Calculations on Al4Ga3As7 (R3m) (R3m order with 29% unlike pairs) with r2SCAN meta-GGA (remark: doubtful: it includes the strain energy of another functional's geometry) yield an energy per atom referenced to the R3m-ordered phase with 14% unlike pairs of 0.823 meV atom⁻¹.